Compound	Method	Remark	log10 of the forward rate constant in s⁻¹ at 200 °C, per site at unit coverages	log10 of the forward rate constant in s⁻¹ at 300 °C, per site at unit coverages	log10 of the forward rate constant in s⁻¹ at 400 °C, per site at unit coverages	log10 of the backward rate constant in site⁻¹ s⁻¹ at 300 °C and unit coverages
conversion of adsorbed CH₃C(O)NCH and adsorbed oxygen into adsorbed CH₃C(O)NC and adsorbed OH on Ru(101̄5)	harmonic transition-state theory on rev-vdW-DF2	this method missed its lab check on barriers	-1.2	1.3	3.1	0.2